Calculated properties

## hydroxylated α-Al2O3(0001) (15.3 bridging OH/nm²), C atom (in a molecule with no bond to the surface; bonded to H and 2 N; C-N 1.33 to 1.34 Å) of intact adsorbed 1,2,4-triazole, surface coverage 0.73 nm⁻²
HSE06 ΔSCF on r²SCAN+rVV10 geometries results
remark: not checked against measurements
core-level C 1s binding-energy shift (relative to C bonded to H and 2 N in gaseous triazole, 1.32 and 1.34 Å from its heavy neighbours): -1.49 eV

## cubic boron nitride, Mn substituting for B, total magnetization (μB): 2 for q = +2, 1 for q = +1
r2SCAN meta-GGA results
remark: such values missed their lab check
energy released on relaxing charge state +2 from the equilibrium geometry of charge state +1 to its own: 0.32 eV
Huang–Rhys factor on the q = +2 potential energy surface, starting from the q = +1 structure: 2.6
ħω_eff, charge state q = +2, along the +2/+1 configuration coordinate: 100 meV
energy released on relaxing charge state +1 from the equilibrium geometry of charge state +2 to its own: 0.34 eV
Huang–Rhys factor on the q = +1 potential energy surface, starting from the q = +2 structure: 2.7
ħω_eff, charge state q = +1, along the +2/+1 configuration coordinate: 108 meV

## RhCl3 + SiHCl3 → Rh(SiCl3)Cl2 + HCl (silylation, gas phase)
ωB97X-D3(BJ) results
remark: a ground state's spin is unsure
first reactant's reacting Rh–Cl bond length: 2.16 Å
first-reactant Mayer bond order for the Rh–Cl bond that undergoes reaction: 1.09
q_Hirshfeld(Rh) in the first reactant: 0.47 e

## monoclinic P21/c HfO2 co-doped with Sc (6.25%) and P (6.25%) on the cation sublattice, relaxed lattice parameters and positions (zero stress), one Hf28Sc2P2O64 SQS, no configurational averaging
r²SCAN+rVV10 results
remark: not checked against measurements
smallest pseudocubic lattice constant: 5.132 Å
middle pseudocubic lattice parameter: 5.134 Å
longest pseudocubic lattice parameter: 5.329 Å

## wurtzite AlN (space group P63mc), Be on Al's site next to Sc on Al's site, charge +1, spin 1, about C1 symmetry, nucleus: Sc with 4 N at 2.02 to 2.14 Å, part of the defect, 3.77 Å from the atom with the most spin
DD-PBE0 on HSE06 geometries results
remark: transition-metal guests' couplings missed their lab check
isotropic ⁴⁵Sc hyperfine coupling constant A_iso: 36.5 MHz
⁴⁵Sc dipolar hyperfine coupling constant T (A∥ = a_iso + 2T): 13.7 MHz

## reaction Co(acac)2* → Co(CH3C(O)CHC(CH2)O)(acac)* + H* on Si-terminated CoSi2(111) precovered with 8.1 H per nm², 1.49 nm² cell, acac: acetylacetonate
RPBE//rev-vdW-DF2 results
remark: the layer has a lower arrangement that the search missed; the reactant is unbound in this method, so this means little
ETS − EIS, with the adsorbed reactant as initial state: 0.54 eV

## H loss from SiH2I2* to form SiHI2* and H* on the Si-terminated (111) facet of C54-type TiSi2 already bearing 8.8 Br adatoms per nm², supercell area of 1.36 nm²
harmonic transition-state theory on optB88-vdW//rev-vdW-DF2 results
remark: the same calculation in rev-vdW-DF2 missed its lab check on clean surfaces' barriers; the layer has a lower arrangement that the search missed; the barrier may be too high, as the path starts above the reactants' lowest state; the surface itself rearranges; counts from the reactant's rearranged layer; the top may be too high, as its layer is in a higher form than the reactant's; the search may have missed a lower arrangement of the layer; may include a further rebuilding of the surface; the layer is metastable
log10 of the probability of reaction per impinging gas molecule at 300 °C, provided the layer does not block it: -17.7

## amorphous indium-gallium oxide (3:1 In:Ga), O atom (bonded to 3 In and 1 Ga at 1.90 to 2.34 Å), defect-free quenched configuration #8
r2SCAN meta-GGA results
remark: such values missed their lab check; a learned potential made the glass
¹⁷O quadrupole coupling C_Q (eQV_zz/h): -2.70 MHz
electric field gradient asymmetry parameter: 0.35

## unsupported (100) thin film of β-phase (C2/m) Ga2O3 with a thickness of 6 cation layers, indexed on a 12.2 × 3.0 × 5.8 Å cell, 2×1 cell, bare, doped with 1 Sn for Ga and 1 N for O per 35 Å² cell, dopants in the outermost cation layer
LDA on r²SCAN+rVV10 geometries results
remark: not checked against measurements
solution energy (taking up rutile SnO2 and NH3 and giving off β-Ga2O3 and H2O): 1.808 eV per Sn
doping-induced shift of the dopant-side vacuum level relative to the far-side vacuum level: 0.06 eV

## SiH3CH3(ads) → CH3(ads) + SiH3(ads) on Mo3Si(110) (Si termination, Si precoverage 8.9 nm⁻²), supercell area of 1.35 nm²
optB88-vdW//rev-vdW-DF2 results
remark: the same calculation in rev-vdW-DF2 missed its lab check on clean surfaces' barriers; the surface itself rearranges
ETS − EIS, with the adsorbed reactant as initial state: 1.50 eV
transition-state energy relative to the separately adsorbed products: 2.36 eV
transition-state energy referenced to the vapour-phase reactant: 1.03 eV

## polar orthorhombic (Pca21) HfO2 with Y on 12.5% of the cation sites and Mo on 6.25% of the cation sites, zero pressure, single Hf26Y4Mo2O64 SQS realization, uniform (no nucleation or domain walls) switching through the tetragonal phase
HSE06 on r²SCAN+rVV10 geometries results
remark: not checked against measurements; probably an upper bound
polarization reversal barrier: 26.7 meV per formula unit

## 3C-silicon carbide (space group F-43m), interstitial Mn, N_defect = 1e20 cm^-3, charge state +1, free-carrier scattering omitted
HSE06 (partly with r²SCAN force constants) + T-matrix and Boltzmann transport results
remark: the same calculation in r2SCAN missed its lab check on dopants that give free carriers; the defect's scattering is probably a little low
mean defect scattering rate of 2 THz phonons: 0.31 ns⁻¹
mean defect scattering rate of 3 THz phonons: 1.8 ns⁻¹
mean defect scattering rate of 4 THz phonons: 6.3 ns⁻¹
mean defect scattering rate of 6 THz phonons: 34 ns⁻¹
mean defect scattering rate of 8 THz phonons: 94 ns⁻¹
mean defect scattering rate of 12 THz phonons: 110 ns⁻¹

## hexagonal niobium nitride (space group P-6m2), vacancy-mediated migration of Ga, on the N sublattice, in a pair with one N vacancy
RPBE on r²SCAN geometries results
remark: the same calculation in r2SCAN missed its lab check
activation energy of diffusion at a fixed vacancy concentration: 2.56 eV

## tetragonal rutile tin dioxide, Sn vacancy, net spin moment: 0 μB for charge 0, 1 μB for charge -1, metastable defect configuration for charge 0
HSE06 hybrid DFT results
remark: the same atoms are lower as another defect; one vibration describes it poorly; from an extrapolated curve; such barriers missed their lab check, and real ones can be far lower
classical activation energy for hole capture at charge -1, from the CC diagram: 0.07 eV

## the gas-phase ion-pair formation e⁻ + Ge(OH)(OtBu) → Ge(OH)⁺ + OtBu⁻ + e⁻
CCSD(T)//ωB97X-D3(BJ) results
remark: not checked against measurements
0 K thermochemical limit for the reaction: 9.13 eV

## SiF4 adsorbed on amorphous HfO2 with 6.7 F per nm², 0.84 intact molecules per nm²
r²SCAN+rVV10 results
remark: one small patch, and a learned potential made the glass; the surface is metastable, as it has a lower form; a bond of the surface opens
Bader charge on the adsorbate (net, positive for electron loss): 0.00 e
E_vac(after adsorption) − E_vac(before adsorption): 0.61 eV

## H2O adsorbed on Rh(111) precovered with 1.3 hfac per nm², 1.57 nm² cell, hfac: hexafluoroacetylacetonate
r²SCAN+rVV10//rev-vdW-DF2 results
remark: the same calculation in rev-vdW-DF2 missed its lab check on clean surfaces; the slab's lower magnetic state isn't used; the clean surface's cell may differ in width
coverage-induced change in adsorption energy from the clean surface (positive if weaker): -0.58 eV

## IrO2/o-Hf0.5Zr0.5O2/IrO2 stack in short circuit ((001)-oriented Pca2_1 film, O-terminated (100) electrodes), 8 cation planes thick, ordered alloy, rutile IrO2 strained to fit the film, abrupt single-domain model, polarization counted from cubic fluorite, with 1/2 N added for each outermost cation at its top interface, polarized toward the top interface
PBEsol on r²SCAN+rVV10 geometries results
remark: not checked against measurements
out-of-plane internal field E_int in the film (positive if parallel to the polarization): -4.1 MV/cm

## first transition state in the aqueous cleavage of the Si-H bond of Si(SiH3)2(OH)-H (a cluster model of silicon) by HF with H3O⁺, 3 further explicit waters, etchant at 1 mol/L, its parts already together, associative path; at this point: Si-F forms and 2 H transfers
B3LYP-D4/C-PCM results
Si–H distance to the leaving group: 1.475 Å
imaginary frequency (absolute value): 166 cm⁻¹
length of the forming Si–F bond: 2.328 Å
attack angle relative to the bond to the leaving group: 78 deg

## vacant Ge site near the boundary between Al2O3 and a Ge(001) substrate, Ge region, 7.6 Å from its upper (001) boundary with Al2O3 (interface no. 1), 4 Ge in the site's first coordination shell
HSE06 hybrid DFT results
remark: one site in one model
net spin moment, q = 0: 0.00 μ_B
d_min(Ge–Ge) across the vacancy, q = 0: 3.13 Å

## Cl transfer to the surface (Al(CH3)2Cl* → Al(CH3)2* + Cl*) on the Al-terminated Al3Ti(110) slab with a preadsorbed Br layer of 8.6 atoms nm⁻², supercell area of 1.4 nm²
harmonic transition-state theory on rev-vdW-DF2 results
remark: this method missed its lab check on clean surfaces' barriers; the surface itself rearranges; the layer rearranges into a lower form than its reference; the layer has a lower arrangement that the search missed; counts from the reactant's rearranged layer; the top may be too high, as its layer is in a higher form than the reactant's; may include a further rebuilding of the surface; may be too fast, as any rise to the separated fragments isn't counted
log10 of the forward rate coefficient in s⁻¹ at 200 °C: -3.5
log10 of the forward rate coefficient in s⁻¹ at 300 °C: -0.9
log10 of the forward rate coefficient in s⁻¹ at 400 °C: 0.9

## cubic indium phosphide (space group F-43m), indium recoil atom, 15.7 eV PKA bonded to 4 P, 144-atom supercell, 0 K, recoil along [0.27 -0.77 1], 48° from the direction to a bonded neighbor, impact parameter 1.0 Å relative to the In atom 4.0 Å ahead, single trajectory
r²SCAN molecular dynamics results
distance of the primary knock-on atom (PKA) from its initial position at 73.48 fs: 2.88 Å
distance of the primary knock-on atom (PKA) from its initial position at 113.64 fs: 3.46 Å
distance of the primary knock-on atom (PKA) from its initial position at 169.66 fs: 3.99 Å
distance of the primary knock-on atom (PKA) from its initial position at 247.92 fs: 4.37 Å
distance of the primary knock-on atom (PKA) from its initial position at 373.36 fs: 4.26 Å
distance of the primary knock-on atom (PKA) from its initial position at 561.2 fs: 5.09 Å

## cubic Al4Sb3As (space group P-43m), interstitial F, alloy with an ordered atomic arrangement
HSE06 hybrid DFT results
dNN(F–Al) at q = +1: 1.74 Å
dNN(F–Al) at q = -1: 1.94 Å

## beta-silicon nitride, interstitial Ir, charge -2, spin 1/2, about C3h symmetry, nucleus: Si with 4 N at 1.78 to 1.86 Å and 1 Ir at 2.45 Å, 2.45 Å from the atom with the most spin, mean of 3 alike
HSE06 hybrid DFT results
remark: this charge is never the stable one; the isotropic part lacks core polarization
²⁹Si isotropic hyperfine coupling constant: -7.39 MHz
b(²⁹Si) (A∥ = a + 2b): -4.75 MHz

## wurtzite gallium nitride (space group P63mc), Fe substituting for Ga complexed with Ge substituting for Ga, charge 0, spin 2, about C1 symmetry, nucleus: N with 1 Ge at 1.83 Å, 2 Ga at 1.95 Å and 1 Fe at 2.10 Å, 2.1 Å from the atom with the most spin
HSE06 hybrid DFT results
smallest-magnitude principal value of the ¹⁴N hyperfine tensor: 2.13 MHz
¹⁴N principal hyperfine coupling constant (middle by magnitude): 2.51 MHz
A(¹⁴N) principal value (largest in magnitude): 4.04 MHz
core-polarization contribution to the ¹⁴N isotropic hyperfine coupling constant: -0.39 MHz

## surface reaction RuO4* → RuO3* + O* on CsCl-type RuSi (110), Ru/Si-terminated, carrying 12.3 O per nm² beforehand, supercell area of 0.97 nm²
rev-vdW-DF2 results
remark: this method missed its lab check on clean surfaces' barriers; the layer has a lower arrangement that the search missed; the barrier may be too high, as the path starts above the reactants' lowest state; the surface itself rearranges; the layer rearranges into a higher form than its reference, and a lower one may exist; the search may have missed a lower arrangement of the layer; may include a further rebuilding of the surface; an earlier saddle may be higher
ΔETS relative to the clean surface (gas-phase reference for both): 0.31 eV

## Li/P co-doped rocksalt AlN with 4.17% Li and 4.17% P on the cation sites, relaxed lattice parameters and positions (zero stress), one Al44Li2P2N48 SQS, no configurational averaging
HSE06 on r²SCAN+rVV10 geometries results
remark: this method missed its lab check
calculated E_gap (counting any defect levels): 3.88 eV

## (101)-oriented alpha-cristobalite SiO2 with a silanol number of 4.9 OH/nm2 (all single silanols), reaction Zn-O-H* + AlMe3 → Zn-O-AlMe2* + CH4 (next cycle's ligand exchange; following O-H* + ZnMe2 → O-ZnMe* + CH4 and then O-ZnMe* + H2O → O-Zn(OH)* + CH4; the grafted Zn is bonded to one O and one OH of the surface), cell area 1.63 nm²
HSE06-D3(BJ)//r²SCAN+rVV10 with a ωB97M-V cluster correction results
remark: not checked against measurements
initial-state adsorption energy ΔE_ads (negative if energetically favourable): -1.85 eV
reaction energy from separated reactants to separated products: -2.13 eV
energy change on going from infinitely separated reactants to surface-bound products, before any desorb: -2.04 eV

## [CdBr(H2O)5]⁺ dissolved in water, octahedral, S = 0
B3LYP-D4/C-PCM with 12 explicit outer waters results
⟨d(Cd–Br)⟩: 2.695 Å
average Cd–OH₂ bond length: 2.383 Å
number of H-bonds donated to outer-shell waters: 10
H-bond count with outer waters (solute as acceptor): 7

## a shorted capacitor of polar (Pca21) Hf0.5Zr0.5O2 (001) between Ti-ended TiN(111) electrodes, 8 cation planes thick, ordered alloy, rock-salt TiN strained to fit the film, abrupt single-domain model, polarization counted from cubic fluorite, polarized from bottom to top, with one added O atom between cation planes 7 and 8 from the bottom, one per 79 Å², neutral cell
PBEsol with a finer k-mesh on r²SCAN+rVV10 geometries results
remark: not checked against measurements; the added atom left the layer that it was put in; the film became distorted at an interface
uncorrected formation energy of the extra O referenced to O2 at 0 K: -4.34 eV

## reaction MoH* → Mo* + H* on Mo/Si-terminated tetragonal MoSi2(110)
r²SCAN+rVV10//rev-vdW-DF2 results
remark: this method puts whole depositions too far uphill
reaction energy E_rxn, non-interacting separate adsorbates: 0.41 eV

## Y2O3 cluster model YCl2(H2O)-OY(OH)2(H2O) in the intermediate state of its Y–O bond-breaking reaction with F⁻ in water, 3 further explicit waters, etchant at 1 mol/L, a path on which the metal first binds the new group; at this point: with the bond whole and a new group other than water on the metal
ωB97M-V/SMD//B3LYP-D4 results
WBI of the newly formed Y–F bond: 0.60